First-principles data

LiSr2SiB3O9 (space group P63/m) by DD-r²SCANH with spin-orbit coupling -> calculated band gap 8.60 eV